Calculated properties

RPBE//rev-vdW-DF2 predicts that the reaction NiCp(NO)* → Ni(cyclo[CCHCHCHCH])(NO)* + H* on Al/Ni-terminated NiAl(110) precovered with 12.8 Al per nm² (simulation cell of 0.94 nm² in the surface plane) (remark: the surface itself rearranges; the barrier may be too low, as DFT didn't follow the whole path) has a forward activation barrier from the adsorbed reactant of 1.79 eV and a transition-state energy relative to the gas-phase reactant of 0.02 eV. RPBE//rev-vdW-DF2 predicts that the loss of one H atom from adsorbed NHNH to the Ir(100) surface, leaving NHN* and H* has a forward activation barrier from the adsorbed reactant of 1.14 eV and a transition-state energy relative to the gas-phase reactant of -1.12 eV.